RPBE gives Al-for-Ru substitution at the CSL interface of RuAl(110) and WC-type TaN(0001) (Ta-terminated) (1 antisite/1.51 nm², 6:10 surface-cell match, twist angle 24.7°, strain in TaN of 1.6% and -0.5%) (remark: the same calculation in r2SCAN missed its lab check; an idealized interface, with no sites tried inside the TaN; the conductor would break within itself first) a change in work of separation per antisite atom from the Rice–Wang model, antisite on the RuAl fracture surface, negative for embrittlement of -1.15 eV.
r2SCAN ΔSCF on HSE06 geometries gives the mean line of the regular O atoms inside the amorphous Al2O3 in a stack of a-Al2O3/ZnO(11-20) (remark: one small model of the interface; includes this model's interface dipole) an O 1s binding energy shift relative to the average inside the ZnO layer of 0.56 eV.
HSE06 on r2SCAN geometries predicts that an O atom (neighbours Ga at 1.84 Å (which has 3 O), In at 2.12 Å (4 O), In at 2.23 Å (6 O); 3.05 Å from the defect) at an O vacancy (charge +1; the missing O was bonded to 2 In, 1 Ga and 1 Zn; nearest metals Ga at 1.8 Å, Zn at 1.9 Å, In at 2.7 Å, In at 2.7 Å and Zn at 3.3 Å) in amorphous phase of In-Ga-Zn-O with 2:1:2 cation stoichiometry (remark: not checked against measurements; a learned potential made the glass; this form is never the stable one in HSE06) has a ¹⁷O isotropic hyperfine coupling constant of -40.6 MHz, a smallest-magnitude principal value of the ¹⁷O hyperfine tensor of -29.2 MHz, an intermediate-magnitude principal value of the ¹⁷O hyperfine tensor of -29.4 MHz and a largest-magnitude principal component of the oxygen-17 hyperfine interaction of -63.1 MHz.
a mean-field microkinetic model on r2SCAN+rVV10//rev-vdW-DF2 (worse than guessing on published processes) gives thermal ALD of TiAl on Al-terminated γ-TiAl(110) from TiBr4, then Al(CH3)3, then H2 (doses: 10 Pa for 2 s then 100 Pa for 10 s then 100 Pa for 10 s, with 5 s purges) (remark: this model missed its lab check; saturation is unsure, as dense layers rebuild the surface; the slab's lower magnetic state isn't used; no growth of TiAl, with solid C favoured; that may be false, as this functional puts deposition too far uphill; not yet steady) a net Al atom uptake per ALD cycle at 300 °C of 0.00 atoms/nm² and a net Ti atom uptake per ALD cycle at 300 °C of 0.00 atoms/nm².
ωB97M-V//ωB97X-D3(BJ) predicts that gaseous SiMeF2 (name: difluoro(methyl)silicon) has a Si 3p component of the MO emptied upon vertical ionization of 42 %, a Si 3s component of the MO emptied upon vertical ionization of 24 %, a F 2p component of the MO emptied upon vertical ionization of 12 %, a C 2p component of the MO emptied upon vertical ionization of 9 %, a share of the vertical-ionization hole orbital not accounted for by the isolated atoms' occupied shells of 7 % and a r_rms of the orbital vacated on vertical ionisation of 1.6 Å.
LAK on r2SCAN geometries predicts that an O atom (bonded to 1 In, 1 Ga and 1 Zn at 1.84 to 2.07 Å) in low-density amorphous InGaZnO4 (5.53 g/cm³) (quenched, defect-free, sample ID 4) (remark: such values missed their lab check; a learned potential made the glass) has a NQCC C_Q for ¹⁷O of 4.26 MHz.
r2SCAN+rVV10 predicts that a short-circuited SrVO3(001)/HfO2(001)/SrVO3(001) capacitor with a polar Pca2_1 film and VO2-terminated electrodes (8 cation planes thick, cubic perovskite SrVO3 strained to fit the film, abrupt single-domain model, polarization counted from cubic fluorite) (remark: not checked against measurements; the electrode is strained by up to 7.2%; an electrode reconstructed; sensitive to spin) has an electric field in the film perpendicular to the interfaces (positive in the polarisation direction) of 3.5 MV/cm.
PBEsol on HSE06 geometries predicts that N on O's site next to a vacancy of O in Si2N2O (space group Cmc21) (charge +2, spin 1/2, about Cs symmetry, nucleus: O with 2 Si at 1.61 to 1.63 Å, 5.18 Å from the atom with the most spin, mean of 2 alike) has an isotropic hyperfine parameter a for ¹⁷O of -3.44 MHz, an A_dip(¹⁷O) (A∥ = A_iso + 2A_dip) of -0.78 MHz, a C_Q(¹⁷O) of -4.94 MHz and a net unpaired spin inside the atomic Voronoi polyhedron of 0.005 electrons.